Simulation summary

L12 AlPt₃, -2.25% uniaxial strain along [111]; r2SCAN; mean atomic volume: 14.6 Å^3/atom
trigonal MnLaSbO₆ (#149), -2% biaxial strain in the (10-10) plane; PBEsol; mean atomic volume: 12.8 Å^3/atom